{"formula": "Ba3Ca(11-20) surface", "sg": "P-6m2", "case": "4.2 Å slab", "xc": "hybrid DFT (HSE06)", "remark": "doubtful: a label or description may not fit the structure that was computed", "density of states within about 0.2 eV of the Fermi level [states/eV per atom]": 1.281}